Computed values

With HSE06@PBE, we obtain for rutile hafnia (at 12 GPa) a calculated band gap of 5.91 eV. Experiment gives HfO2 (phase not stated) a band gap of 6.0 eV (gate oxide). With PET-OMAD-S (machine-learned potential), we obtain for fluorite-type cobalt disilicide (No. 225) a lowest optical phonon at the zone centre (negative if imaginary) of 330.6 cm⁻¹.